r²SCAN+U gives CoZnGe2O6 (space group P21/c, no. 14) a cell volume per atom of 11.6 Å^3/atom.

r²SCAN gives Pt2RhSr8 (space group C2/m, no. 12) a cell volume per atom of 39.0 Å^3/atom.

r²SCAN gives Y2MoO10Se2 (space group P-1, no. 2) a cell volume per atom of 13.5 Å^3/atom.

r²SCAN predicts that Am2Ce5O13 (space group R3m, no. 160) has a cell volume per atom of 14.2 Å^3/atom.

r²SCAN gives HgAg2Cs3F9 (space group P-3m1, no. 164) a cell volume per atom of 17.9 Å^3/atom.

r²SCAN predicts that Al8Ni4Ca (space group I4/mmm, no. 139) has a cell volume per atom of 14.2 Å^3/atom.

r²SCAN+rVV10 gives La6AsTe3S2 (space group C2/m, no. 12) a cell volume per atom of 30.1 Å^3/atom.

r²SCAN gives LaMn2Si3 (space group Cmcm) a cell volume per atom of 16.2 Å^3/atom.